Task: estimate the ωB97X-D3(BJ) result for gaseous Nb(CF3)Cl4 (name: tetrachloro(trifluoromethyl)niobium).
Answer: Hirshfeld charge on Nb 0.71 e, Hirshfeld charge on the CF₃ group -0.19 e, min. signed Hirshfeld charge on one Cl atom -0.14 e and most positive chlorine Hirshfeld atomic charge -0.11 e

Q: What does rev-vdW-DF2 on r2SCAN+rVV10 geometries give for one H2 molecule in amorphous Na2Si2O5 (at one cell's bottleneck, in a ring of 2 Na, 3 Si and 5 O atoms, centred 1.74 Å from the nearest atom of the undisturbed glass, closest contact H to O 2.01 Å) (remark: not checked against measurements; a learned potential made the glass; bonds of the glass change)?
A: The permeation barrier (highest point on the lowest-barrier path through the glass, relative to the free gas) is 0.72 eV and the diffusion energy barrier ΔE_diff (top of the easiest pathway through the glass, with the lowest-energy site as zero) is 0.76 eV.

Q: What does rev-vdW-DF2 on r2SCAN+rVV10 geometries give for the reaction Si-O + CH3OH → Si-OCH3 + H-O of one molecule with one Si-O bond in borophosphosilicate glass (Si28B6P4O75, B:P:Si = 3:2:14) (a single typical 1.61 Å bond between the attacked Si (bound to 4 O) and the leaving O (bound to 2 Si, bond angle 137°)) (remark: not checked against measurements; the glass is a bond-switching model)?
A: The reactant complex energy with respect to the isolated molecule and the empty glass is 0.25 eV.

Q: What does r2SCAN on HSE06 geometries give for the C–C complex (C_O–C_O) in beta-Ga2O3 (charge +1, spin 1/2, on the O site with 3 Ga at a mean 1.91 Å and the O site with 3 Ga at a mean 1.91 Å, about Ci symmetry, nucleus: O with 4 Ga at 1.90 to 2.11 Å, 3.18 Å from the atom with the most spin, mean of 2 alike) (remark: in a test radical the isotropic part was over 25% off the all-electron value)?
A: The ¹⁷O A_iso is -11.7 MHz and the axial component of the ¹⁷O hyperfine tensor, (A∥ − A_iso)/2 is -2.42 MHz.

Task: estimate the DFT-r2SCAN result for the N–vacancy complex (N_O–V_Y) in cubic Y2O3 (charge +1, C1 symmetry, local vibrational mode: the 2nd highest of 3 found about its light atoms, an asymmetric O-N-O stretch) (remark: the defect has a further local mode, which wasn't calculated).
Answer: kinetic energy distribution (KED) fraction for the N atom in the defect 0.58, fraction of the mode's kinetic energy on one O atom 1.38 Å from the defect N atom 0.20, fraction of the mode's kinetic energy on one O atom 1.36 Å from the defect N atom 0.17 and angular deviation from ⟨110⟩ of the motion of the nitrogen atom in the defect 2 °

Q: What does DD-PBE0 give for diffusion of the Ge interstitial or interstitialcy along the Σ13 (510)[001] symmetric tilt grain boundary in diamond-cubic Si (charge 0) (remark: not checked against measurements)?
A: The [001] migration barrier is 0.81 eV, the [1-50] migration barrier is 1.04 eV, the lowest-direction migration energy relative to bulk is 0.26 eV and the migration barrier in the easiest direction minus the bulk's, plus the segregation energy is -1.44 eV.

Q: What does transition-state theory with Eckart tunneling on PW6B95-D3(BJ)//ωB97X-D3(BJ) give for the protonolysis reaction SiH(CH3)(OH)2(g) + H2O(g) → SiH(OH)3(g) + CH4(g) (remark: the same calculation in ωB97M-V missed its lab check on rates)?
A: The log10 of the bimolecular rate constant in cm³/(molecule·s) at 100 °C (high-pressure limit) is -35.7, the log10 of the bimolecular rate constant in cm³/(molecule·s) at 200 °C (high-pressure limit) is -31.4, the log10 of the bimolecular rate constant in cm³/(molecule·s) at 300 °C (high-pressure limit) is -28.5 and the log10 of the bimolecular rate constant in cm³/(molecule·s) at 400 °C (high-pressure limit) is -26.4.

Task: estimate the PBE0-D3(BJ)//ωB97X-D3(BJ) result for the gas-phase formation of CH3N(CH3)SiH2SiCl3 and SiHCl3 from SiH3N(CH3)2 and Si2Cl6 by silylation (remark: not checked against measurements).
Answer: ΔrH(298 K) -12.1 kJ/mol

Q: What does r2SCAN+rVV10 with HSE06 band edges + a polaron self-interaction correction give for Au replacing Cd (Au_Cd) in hexagonal CdSe (remark: spin-orbit coupling matters here, and is left out; less sure for a partly filled d or f shell; may be too deep; this method missed its lab check)?
A: The (0/−) charge transition level above the VBM is 0.93 eV and the (0/−) charge transition level below the CBM is 0.65 eV.

Q: What does HSE06 on r2SCAN geometries give for Fd-3m diamond containing 2.8×10²¹ cm⁻³ of substitutional In (1.56% of all C sites) (periodic dopants in the neutral charge state, lattice vectors of the r2SCAN-relaxed undoped host, spin-orbit effects omitted) (remark: not checked against measurements; the valence band edge is ill-defined)?
A: The calculated ⟨EIB⟩ − EV of the lowest majority-spin gap impurity band is 0.16 eV, the calculated bottom of the lowest majority-spin dopant-induced band in the gap, with respect to the VBM is -0.15 eV, the calculated top of the lowest impurity band in the majority-spin channel in the band gap, measured from the valence band maximum is 1.00 eV, the electron filling of the lowest-lying majority-spin impurity band within the bandgap is 100 %, the In character of the lowest majority spin in-gap impurity band is 26 % and the projection onto In's neighbours of the lowest-lying spin-majority in-gap impurity band is 37 %.

Q: What does DFT-HSE06 give for a V_O–NH complex near the a-SiO2/β-Ga2O3(-201) interface (interface 1, 1.0 Å deep in β-Ga2O3) (remark: one site in one model; the passivant doesn't stay bonded at the defect; this method missed its lab check)?
A: The isotropic N-14 hyperfine coupling constant of the atom with the largest spin density, charge state +1 is 30.5 MHz.

Task: estimate the r2SCAN (VASP) result for S substituting for Ag at the (111) coherent twin boundary in cubic Ag (Fm-3m, cubic).
Answer: Bader charge on S at the site closest to the fault plane -0.7 e, distance from S on the site closest to the fault plane to its nearest Ag neighbor 2.917 Å, off-site shift Δr(S) at the site closest to the fault 0.00 Å, QTAIM charge of S at a site remote from the fault -0.7 e, shortest S–Ag bond length far from the fault 2.918 Å and off-center displacement of S far from the fault 0.00 Å